| Compound | Space group | Case | Theory | Surface energy [J m⁻²] |
|---|---|---|---|---|
| B4N3P | Cm | (010) surface, 6.8 Å film | DFT (PBEsol) | 0.66 |
| ZnMg3O4(11-20) | P3m1 | 8.2 Å thick film | DFT (PBE) | 1.21 |